Q: What does r2SCAN give for Gd replacing Ca (GdCa) in fluorite CaF2 (1 in 8) (remark: doubtful: it includes the strain energy of another functional's geometry)?
A: The substitutional energy is 2.44 eV.

Q: What does r2SCAN give for Ba substituting for Ti in rock-salt TiN in Fm-3m (1 in 27) (remark: doubtful)?
A: The substitutional energy is 8.82 eV.

Task: estimate the vdW-DF2 result for Pt replacing Ag (PtAg) in AgMnS4Ti in Imma, #74 (1 in 4) (remark: doubtful: it includes the strain energy of another functional's geometry).
Answer: substitutional energy 0.64 eV

Q: What does PET-OMat-S (machine-learned potential) give for Nb substituting for Zr in ZrCrNi4 in F-43m (1 in 4) (remark: not the ground state)?
A: The substitutional energy is 0.84 eV.

Q: What does LDA give for Se replacing S (SeS) in Cu2S2SiTe2Zn in C2, #5 (1 in 8) (remark: doubtful: it includes the strain energy of another functional's geometry)?
A: The substitutional energy is 0.58 eV.

Q: What does PBEsol give for vanadium replacing Nb (next to 2 Cu and 12 Nb) in Cu2Nb3 in I4/mmm, #139 (1 in 15)?
A: The substitutional energy is 0.05 eV.

Task: estimate the HSE06 result for As substituting for Co in VCo3 in Pm-3m (1 in 24).
Answer: substitutional energy -0.99 eV

Task: estimate the SOGGA result for Ge substituting for Sn in AgCu4Sn in F-43m (1 in 4).
Answer: substitutional energy 0.71 eV